DFT results

compound	space group	method	static index of refraction (electronic only)	optical dielectric constant	refractive index n (λ = 589 nm)	Δn (long-wavelength limit)	refractive-index anisotropy at 589 nm	optical absorption edge at 1 μm⁻¹ (direct transitions only) [eV]
AgMnPuO6	P-31c, #163	r2SCAN shifted to the HSE06 gap	3.01	9.06	2.94	0.320	0.601	1.23